DFT results

HSE06-D3(BJ)//r²SCAN+rVV10 run on amorphous MoO3 slab with a surface OH density of 4.1 per nm², modeling the native oxide on molybdenum, reaction [C5H4N]H* + MoO2Cl2 → [C5H4N]MoO2Cl* + HCl at a full inhibitor layer of pyridine (bound by pyridine → C5H4N* + H*; 2.0 per nm²), cell footprint 1.46 nm² (remark: not checked against measurements; from a constrained structure, not a true saddle; one patch of a glass that a learned potential made) finished: transition-state energy (relative to the separated reactants) = -0.22 eV
r²SCAN+rVV10 run on pristine TiN(100), reaction [C4H9S]* + ZrCp(NMe2)3 → NMe2* + [C4H9S]Zr(C5H5)(NMe2)2 (ZrCp(NMe2)3 = (cyclopentadienyl)tris(dimethylamido)zirconium) at a full inhibitor layer of butanethiol (bound by BuSH → C4H9S* + ½ H2; 5.6 per nm²), less one molecule per cell,, cell footprint 1.78 nm² (remark: not checked against measurements; from a constrained structure, not a true saddle; the reference layer relaxed to a lower form) finished: transition-state energy (relative to the separated reactants) = 3.84 eV
optB88-vdW//r²SCAN+rVV10 run on tungsten (110) surface with an ordered (2×1) oxygen adlayer in three-fold hollows at half-monolayer coverage, reaction RuO4 → RuO3* + O*, cell footprint 1.13 nm² (remark: r2SCAN+rVV10 missed its lab check on barriers; a higher saddle may lie on the way; a lower path may exist; other bonds change too) finished: transition-state energy (relative to the separated reactants) = -6.27 eV
r²SCAN+rVV10 run on hydroxylated (-111) surface of monoclinic HfO2 with terminal and bridging OH coverages of 2.3 and 2.3 nm⁻², respectively, reaction [C6H5N]H* + Hf(NMe2)4 → [C6H5N]Hf(NMe2)3* + HNMe2 (Hf(NMe2)4 = tetrakis(dimethylamido)hafnium) at a full inhibitor layer of aniline (bound by aniline + OH* → C6H6N* + H2O; 4.6 per nm²), less one molecule per cell,, cell footprint 1.31 nm² (remark: not checked against measurements; from a constrained structure, not a true saddle) finished: transition-state energy (relative to the separated reactants) = 3.14 eV, activation barrier (from the adsorbed state) = 3.89 eV